Simulation summary

* CaLa2Te4 (space group I-42d, No. 122), p-type conduction: HSE06+SOC thermoelectric power at 300 K and a carrier density of 1e+18 cm⁻³ 454 uV/K, thermoelectric power at 300 K and a carrier density of 1e+19 cm⁻³ 259 uV/K, thermoelectric power at 300 K and a carrier density of 1e+20 cm⁻³ 103 uV/K, thermoelectric power at 300 K and a carrier density of 1e+21 cm⁻³ 42 uV/K
* Li3IrH6 (space group Pnma), holes: r2SCAN+SOC (remark: The holes are so heavy that they may hop rather than move in bands, which the calculation assumes) thermoelectric power at 300 K and a carrier density of 1e+18 cm⁻³ 831 uV/K, thermoelectric power at 300 K and a carrier density of 1e+19 cm⁻³ 633 uV/K, thermoelectric power at 300 K and a carrier density of 1e+20 cm⁻³ 434 uV/K, thermoelectric power at 300 K and a carrier density of 1e+21 cm⁻³ 232 uV/K